{"formula": "tetragonal Sc₂Y₂La", "sg": "No. 127", "case": "(101) surface plane, 11.5 Å thick", "xc": "GGA-PBEsol", "surface energy [J/m²]": 1.12}
{"formula": "hexagonal cobalt (Co)", "sg": "No. 191", "case": "(0001) surface plane, 10.4 Å thick", "xc": "r²SCAN", "remark": "doubtful: it includes the strain energy of another functional's geometry", "surface energy [J/m²]": 2.26, "measured": "Co (phase not stated): mean surface energy 2.282 J/m² (high temperature, printed temperature unit doubtful)"}
{"formula": "hexagonal Sc₂Se", "sg": "No. 194", "case": "(101̄1) surface plane, 8.9 Å thick", "xc": "r²SCAN", "surface energy [J/m²]": 0.96}
{"formula": "tetragonal PtNb₂", "sg": "No. 140", "case": "(101) surface plane, 8.0 Å thick", "xc": "MACE-MPA-0 (machine-learned potential)", "surface energy [J/m²]": 2.02}